DFT results

DFT (r2SCAN) run on BaMg5Ga2 [Immm] finished: atomic volume = 25.0 A^3/atom
the study of a defect in HSE06 (with r2SCAN's lattice and size correction) run on Y3BiS6 [P2_1/m], Bi-site W finished: HSE06 donor ionization energy = 1.17 eV, HSE06 acceptor ionisation energy of the defect, measured from the top of the valence band = 1.84 eV, HSE06 trap depth of the deepest defect level, relative to the nearest band edge = 1.17 eV
DFT (r2SCAN) run on Gd3InMo6O24 [P1] finished: G = 32 GPa, Young's modulus E = 82 GPa
DFT (r2SCAN) run on ThCr2Si2-type NdCo2P2 finished: atomic volume = 14.9 A^3/atom
DFT (r2SCAN) run on HfTi5N5 [C2/m] finished: ΔH_f = -1.81 eV per atom
DFT (r2SCAN) run on UCu5In [Pnma], interstitial H finished: binding energy of an extra hydrogen atom to the host lattice = -0.03 eV, change in cell volume induced by one extra hydrogen atom = 3.0 Å3, change in total magnetic moment of the cell on adding one H atom = 0.10 μ_B
DFT (r2SCAN) run on NbPt8(100) surface [I4/mmm] finished: workfunction = 5.32 eV
r2SCAN+DMFT at 300 K with a fixed double counting run on Co3Rh [P-6m2], double counting: fixed, kelvin: 300 finished: magnetic-ion share of the DMFT DOS at the gap edge where that share is smaller (0 if gapless or if a wide band sets the gap) = 0.00 %
the study of doping limits (r2SCAN, against HSE06's band edges) run on PbYCuS3 [Pnma] finished: n-type doping limit below the conduction band minimum = 1.16 eV
a learned potential, on slabs that it relaxed and DFT didn't run on Cs3CoBr5 [I4/mcm] finished: weighted surface energy ⟨γ⟩ from the Wulff construction (slabs optimised with an ML potential, not with DFT) = 0.21 J/m^2, surface area share of the dominant form in the equilibrium morphology (slabs relaxed by ML potential, not DFT) = 30 %, Wulff shape flatness (MLIP-relaxed slabs, no DFT relaxation) = 1, Wulff shape elongation (MLIP-relaxed slabs, no DFT relaxation) = 1.27, equilibrium morphology sphericity (slabs optimised by ML potential, not by DFT) = 0.94
DFT (r2SCAN) run on CeAsO [I4/mmm] finished: ΔH_f = -2.49 eV per atom
r2SCAN+rVV10 run on W5Se2(001) surface [I4/mmm] finished: workfunction = 4.59 eV
r2SCAN+U run on CaNiO3 [P6_322] finished: net magnetic moment μ = 0.00 μB per atom
DFT (r2SCAN) run on Hf2TiN2 [R-3m] finished: surface energy weighted by Wulff facet area fractions = 1.641 J/m^2, area fraction of the dominant facet family in the Wulff shape = 97 %, degree of flatness of the equilibrium particle shape = 1, elongation of the Wulff shape = 1.14, Wadell sphericity of the Wulff polyhedron = 0.82, formation energy ΔE_f for a 5 nm crystallite = -1.370 eV per atom
r2SCAN+rVV10 run on LaPdBi2 [P4/nmm], (101) surface finished: surface formation energy = 0.86 J/m^2
DFT (r2SCAN) run on KSbClF3 [Pbca] finished: stabilisation energy of the self-trapped hole relative to the delocalised hole = 1.28 eV, energy of the self-trapped hole level above the valence band maximum = 2.87 eV, energy barrier for small-polaron hopping of holes = 0.44 eV